When the reaction Ru(EtCp)2 → C14H17Ru* + H* (by C-H scission; Ru(EtCp)2 = bis(ethylcyclopentadienyl)ruthenium) at a full inhibitor layer of acetic acid (bound by AcOH → C2H3O2* + ½ H2; 7.4 per nm²), less one molecule per cell, on bare (110) face of tungsten (surface cell area 1.48 nm², p = 10 Pa) is calculated with transition-state theory on rev-vdW-DF2//r2SCAN+rVV10 (remark: not checked against measurements; with estimated vibrations), the Arrhenius activation energy of the reaction from the adsorbed state (250 °C) is 1.57 eV, the log10 of the rate constant of the reaction from the adsorbed state in s⁻¹ (250 °C) is -2.5, the log10 of the reverse rate constant in s⁻¹ (250 °C) is 10.2 and the log10 of the reaction probability per collision (250 °C) is -18.3.
When the reaction O-H* + HfCp(NMe2)3 → O-Hf(C5H5)(NMe2)2* + HNMe2 (HfCp(NMe2)3 = (cyclopentadienyl)tris(dimethylamido)hafnium) at a full inhibitor layer of aniline (bound by aniline + OH* → C6H6N* + H2O; 4.2 per nm²) on non-crystalline HfO2 with 6.7 surface OH groups per square nanometer (surface cell area 1.19 nm², p = 10 Pa) is calculated with transition-state theory on optB88-vdW//r2SCAN+rVV10 (remark: not checked against measurements; a surface atom is drawn up, over an unknown barrier; an unconfirmed saddle; one patch of a glass that a learned potential made; with estimated vibrations), the Arrhenius activation energy of the reaction from the adsorbed state (250 °C) is 2.09 eV, the log10 of the rate constant of the reaction from the adsorbed state in s⁻¹ (250 °C) is -12.0 and the log10 of the reaction probability per collision (250 °C) is -23.0.
When the reaction O-H* + SiH3(NSi2H6) → O-SiH3* + disilazane on non-crystalline SiO2 with 4.1 surface OH groups per square nanometer (surface cell area 1.45 nm², p = 10 Pa) is calculated with transition-state theory on rev-vdW-DF2//r2SCAN+rVV10 (remark: this method missed its lab check on sticking probabilities; one patch of a glass that a learned potential made; the slab has a lower form), the Arrhenius activation energy of the reaction from the adsorbed state (250 °C) is 0.42 eV, the log10 of the rate constant of the reaction from the adsorbed state in s⁻¹ (250 °C) is 7.0, the log10 of the reverse rate constant in s⁻¹ (250 °C) is 3.3 and the log10 of the reaction probability per collision (250 °C) is -5.1.
When the reaction Ru(dmbd)(CO)3 → Ru(dmbd)(CO)2* + CO* (Ru(dmbd)(CO)3 = tricarbonyl(2,3-dimethylbutadiene)ruthenium) at a full inhibitor layer of ethanol (bound by EtOH → C2H5O* + ½ H2; 5.7 per nm²) on bare (0001) face of ruthenium (surface cell area 1.57 nm², p = 10 Pa) is calculated with transition-state theory on rev-vdW-DF2//r2SCAN+rVV10 (remark: not checked against measurements; from a constrained structure, not a true saddle; the inhibitors move aside, over an unknown barrier; the top may be a constrained point on the way into the layer; with estimated vibrations), the Arrhenius activation energy of the reaction from the adsorbed state (250 °C) is 1.46 eV, the log10 of the rate constant of the reaction from the adsorbed state in s⁻¹ (250 °C) is -2.0, the log10 of the reverse rate constant in s⁻¹ (250 °C) is -3.6 and the log10 of the reaction probability per collision (250 °C) is -17.9.
We ran transition-state theory on HSE06-D3(BJ)//r2SCAN+rVV10 on the reaction C2H3O2* + H2O → AcOH + OH* at a full inhibitor layer of acetic acid (bound by AcOH + NH2* → C2H3O2* + NH3; 4.3 per nm²) on a-Si3N4 with an areal density of 4.3 per nm² for NH2 and 4.3 per nm² for NH (surface cell area 1.16 nm², p = 10 Pa) (remark: r2SCAN+rVV10 missed its lab check on layers' densities and losses; its edge-sharing tetrahedra may be unusually reactive; one patch of a glass that a learned potential made; the saddle covers only part of the step; the slab has a lower form; the top comes before the co-reactant splits) and found that its Arrhenius activation energy of the reaction from the adsorbed state (250 °C) is 0.97 eV, its log10 of the rate constant of the reaction from the adsorbed state in s⁻¹ (250 °C) is 1.9, its log10 of the reverse rate constant in s⁻¹ (250 °C) is -0.1 and its log10 of the reaction probability per collision (250 °C) is -9.6.
When the reaction HfCl4 → HfCl3* + Cl* at a full inhibitor layer of butanal (bound by butanal → C4H7O* + ½ H2; 5.6 per nm²) on TiN(100) (clean surface) (surface cell area 1.78 nm², p = 10 Pa) is calculated with transition-state theory on rev-vdW-DF2//r2SCAN+rVV10 (remark: not checked against measurements; an unconfirmed saddle; its electronic state is in doubt; other bonds change too; with estimated vibrations), the Arrhenius activation energy of the reaction from the adsorbed state (250 °C) is 0.19 eV, the log10 of the rate constant of the reaction from the adsorbed state in s⁻¹ (250 °C) is 9.8 and the log10 of the forward rate per site in s⁻¹, ignoring the reverse reaction (250 °C) is -0.2.
We ran transition-state theory on r2SCAN+rVV10 on the reaction RuCp2 → C10H9Ru* + H* (by C-H scission; RuCp2 = bis(cyclopentadienyl)ruthenium) at a full inhibitor layer of 3-hexyne (bound by hexyne → C6H9* + ½ H2; 2.7 per nm²), less one molecule per cell, on bare (111) face of copper (surface cell area 1.48 nm², p = 10 Pa) (remark: not checked against measurements; an unconfirmed saddle; the inhibitors move aside, over an unknown barrier; with estimated vibrations) and found that its Arrhenius activation energy of the reaction from the adsorbed state (250 °C) is 1.17 eV, its log10 of the prefactor of the reaction from the adsorbed state in s⁻¹ (250 °C) is 12.7, its log10 of the rate constant of the reaction from the adsorbed state in s⁻¹ (250 °C) is 1.4, its log10 of the reverse rate constant in s⁻¹ (250 °C) is 3.9 and its log10 of the reaction probability per collision (250 °C) is -7.3.
When the reaction [C4H10O3P]* + Mo(cht)(CO)3 → [C4H10O3P]Mo(cht)(CO)2* + CO (Mo(cht)(CO)3 = tricarbonyl(cycloheptatriene)molybdenum) at a full inhibitor layer of butylphosphonic acid (bound by BuPO3H2 + OH* → PC4H10O3* + H2O; 5.4 per nm²) on amorphous Al2O3 with 7.2 OH per nm² (1.11 nm² cell, gas at 10 Pa) is calculated with transition-state theory on rev-vdW-DF2//r2SCAN+rVV10 (remark: not checked against measurements; a higher saddle may lie on the way; from a constrained structure, not a true saddle; one patch of a glass that a learned potential made; the reference layer relaxed to a lower form; the slab has a lower form; with estimated vibrations), the Arrhenius activation energy of the reaction from the adsorbed state (250 °C) is 2.95 eV, the log10 of the rate constant of the reaction from the adsorbed state in s⁻¹ (250 °C) is -16.6, the log10 of the reverse rate constant in s⁻¹ (250 °C) is 9.2 and the log10 of the reaction probability per collision (250 °C) is -29.3.
We ran transition-state theory on rev-vdW-DF2//r2SCAN+rVV10 on the reaction O-H* + HfCl4 → O-HfCl3* + HCl at a full inhibitor layer of butanal (bound by butanal + H* → C4H9O*; 3.0 per nm²), less one molecule per cell, on hydroxylated (-111) surface of monoclinic ZrO2, with 4.5 bridging OH groups per nm² (surface cell area 1.33 nm², p = 10 Pa) (remark: not checked against measurements; from a constrained structure, not a true saddle; the true top may be higher; with estimated vibrations) and found that its Arrhenius activation energy of the reaction from the adsorbed state (250 °C) is 0.49 eV, its log10 of the rate constant of the reaction from the adsorbed state in s⁻¹ (250 °C) is 8.4 and its log10 of the reaction probability per collision (250 °C) is 0.0.
When the reaction O-H* + Ru(tmm)(CO)3 → O-Ru(CO)3(tmm·H)* (Ru(tmm)(CO)3 = tricarbonyl(trimethylenemethane)ruthenium) at a full inhibitor layer of trimethoxy(propyl)silane (bound by Si(nPr)(OMe)3 + H* → SiC5H13O2* + CH4O; 1.6 per nm²) on non-crystalline Ta2O5 with 4.7 surface OH groups per square nanometer (surface cell area 1.27 nm², p = 10 Pa) is calculated with transition-state theory on optB88-vdW//r2SCAN+rVV10 (remark: not checked against measurements; a higher saddle may lie on the way; an unconfirmed saddle; one patch of a glass that a learned potential made; the slab has a lower form; with estimated vibrations), the Arrhenius activation energy of the reaction from the adsorbed state (250 °C) is 1.42 eV, the log10 of the rate constant of the reaction from the adsorbed state in s⁻¹ (250 °C) is -0.4, the log10 of the reverse rate constant in s⁻¹ (250 °C) is 1.4 and the log10 of the forward rate per site in s⁻¹, ignoring the reverse reaction (250 °C) is -6.3.
We ran transition-state theory on optB88-vdW//r2SCAN+rVV10 on the reaction Si-H* + HfCpCl3 → Si-Cl* + HfH(C5H5)Cl2 (HfCpCl3 = trichloro(cyclopentadienyl)hafnium) on Si(100)-(2×1):H with one H per dimer atom (surface cell area 1.18 nm², p = 10 Pa) (remark: r2SCAN+rVV10 missed its lab check on sticking probabilities) and found that its Arrhenius activation energy of the reaction from the adsorbed state (250 °C) is 1.15 eV, its log10 of the rate constant of the reaction from the adsorbed state in s⁻¹ (250 °C) is 0.8, its log10 of the reverse rate constant in s⁻¹ (250 °C) is 9.8 and its log10 of the reaction probability per collision (250 °C) is -11.7.